[r²SCAN] Y3Ag2In9 in Immm: colour CIELAB (L*) = 82, colour CIELAB (a*) = 2, colour CIELAB (b*) = -2, colour CIELAB (C*) = 3
[r²SCAN] hafnium nickel phosphide (Hf4NiP) in #124: colour CIELAB (L*) = 77, colour CIELAB (a*) = 2, colour CIELAB (b*) = 1, colour CIELAB (C*) = 2
[r²SCAN] Heusler Ru2FeSi: colour CIELAB (L*) = 78, colour CIELAB (a*) = 2, colour CIELAB (b*) = -4, colour CIELAB (C*) = 4
[r²SCAN] intermetallic CaRuSn2 in #63: colour CIELAB (L*) = 72, colour CIELAB (a*) = 2, colour CIELAB (b*) = 0.00, colour CIELAB (C*) = 2
[r²SCAN] barium scandium silicide (BaScSi) in #129: colour CIELAB (L*) = 72, colour CIELAB (a*) = -1, colour CIELAB (b*) = 2, colour CIELAB (C*) = 2
[r²SCAN] intermetallic YRhAu2 in #119: colour CIELAB (L*) = 79, colour CIELAB (a*) = 1, colour CIELAB (b*) = 1, colour CIELAB (C*) = 2
[r²SCAN] intermetallic Mg5AgSn4 in #123: colour CIELAB (L*) = 92, colour CIELAB (a*) = -1, colour CIELAB (b*) = 2, colour CIELAB (C*) = 2
[r²SCAN] intermetallic TaNbCrMn in #99: colour CIELAB (L*) = 80, colour CIELAB (a*) = 0.00, colour CIELAB (b*) = -3, colour CIELAB (C*) = 3
[r²SCAN] intermetallic Zr2MnFe in #123: colour CIELAB (L*) = 72, colour CIELAB (a*) = 1, colour CIELAB (b*) = -2, colour CIELAB (C*) = 2
[r²SCAN] ScTa2NbC4 in P2/m: colour CIELAB (L*) = 64, colour CIELAB (a*) = 1, colour CIELAB (b*) = -8, colour CIELAB (C*) = 8
[r²SCAN] strontium rhodium silicide (SrRh2Si) in #194: colour CIELAB (L*) = 81, colour CIELAB (a*) = -2, colour CIELAB (b*) = 8, colour CIELAB (C*) = 9
[r²SCAN] intermetallic CaSc2Au2 in #127: colour CIELAB (L*) = 80, colour CIELAB (a*) = -1, colour CIELAB (b*) = 15, colour CIELAB (C*) = 15
[r²SCAN+rVV10] Rb2Sc2Bi2S in I4/mmm: colour CIELAB (L*) = 67, colour CIELAB (a*) = -5, colour CIELAB (b*) = -2, colour CIELAB (C*) = 5
[r²SCAN] intermetallic GdZnTl in #194: colour CIELAB (L*) = 78, colour CIELAB (a*) = 0.00, colour CIELAB (b*) = 4, colour CIELAB (C*) = 4
[r²SCAN] titanium ruthenium phosphide (TiRuP) in #189: colour CIELAB (L*) = 78, colour CIELAB (a*) = -1, colour CIELAB (b*) = 1, colour CIELAB (C*) = 2
[r²SCAN] intermetallic Ti2Pd3Pt in #65: colour CIELAB (L*) = 79, colour CIELAB (a*) = 0.00, colour CIELAB (b*) = 0.00, colour CIELAB (C*) = 0.00
[r²SCAN] Pd3Pt2Ag in P4/mmm: colour CIELAB (L*) = 87, colour CIELAB (a*) = 0.00, colour CIELAB (b*) = 4, colour CIELAB (C*) = 4
[r²SCAN] Sr3Pd2Au9 in Immm: colour CIELAB (L*) = 74, colour CIELAB (a*) = 3, colour CIELAB (b*) = 0.00, colour CIELAB (C*) = 3
[r²SCAN] intermetallic Zr2AgIn2 in #12: colour CIELAB (L*) = 77, colour CIELAB (a*) = 1, colour CIELAB (b*) = 0.00, colour CIELAB (C*) = 1
[r²SCAN] samarium nickel silicide (SmNiSi2) in #63: colour CIELAB (L*) = 75, colour CIELAB (a*) = 1, colour CIELAB (b*) = 3, colour CIELAB (C*) = 3
[r²SCAN] lanthanum nickel palladium silicide (LaNiPdSi2) in #119: colour CIELAB (L*) = 70, colour CIELAB (a*) = 1, colour CIELAB (b*) = -2, colour CIELAB (C*) = 2
[r²SCAN] intermetallic LaAu4In2 in #139: colour CIELAB (L*) = 85, colour CIELAB (a*) = 0.00, colour CIELAB (b*) = 3, colour CIELAB (C*) = 3
[r²SCAN] intermetallic BaNi2Sn2 in #12: colour CIELAB (L*) = 74, colour CIELAB (a*) = 0.00, colour CIELAB (b*) = 13, colour CIELAB (C*) = 13
[r²SCAN] Ta8CN7 in #225: colour CIELAB (L*) = 94, colour CIELAB (a*) = 1, colour CIELAB (b*) = 1, colour CIELAB (C*) = 2
[r²SCAN] intermetallic Y2Ni2Al in #15: colour CIELAB (L*) = 79, colour CIELAB (a*) = 2, colour CIELAB (b*) = 2, colour CIELAB (C*) = 3
[r²SCAN] Ti6SnSb in Pm-3: colour CIELAB (L*) = 78, colour CIELAB (a*) = 1, colour CIELAB (b*) = 6, colour CIELAB (C*) = 6
[r²SCAN] intermetallic HfIr6Ga5 in #71: colour CIELAB (L*) = 75, colour CIELAB (a*) = 1, colour CIELAB (b*) = 5, colour CIELAB (C*) = 5
[r²SCAN] Ni7SnP2 in I4/mmm: colour CIELAB (L*) = 79, colour CIELAB (a*) = 0.00, colour CIELAB (b*) = 5, colour CIELAB (C*) = 5
[r²SCAN] intermetallic LaIr in #63: colour CIELAB (L*) = 83, colour CIELAB (a*) = -1, colour CIELAB (b*) = 2, colour CIELAB (C*) = 2
[r²SCAN] strontium magnesium rhodium germanide (SrMgRh2Ge2) in #99: colour CIELAB (L*) = 75, colour CIELAB (a*) = -1, colour CIELAB (b*) = 1, colour CIELAB (C*) = 1
[r²SCAN] barium gold germanide (BaAu5Ge2) in #71: colour CIELAB (L*) = 78, colour CIELAB (a*) = 0.00, colour CIELAB (b*) = 1, colour CIELAB (C*) = 1
[r²SCAN] lanthanum palladium germanide (LaPdGe) in #109: colour CIELAB (L*) = 70, colour CIELAB (a*) = 9, colour CIELAB (b*) = -1, colour CIELAB (C*) = 10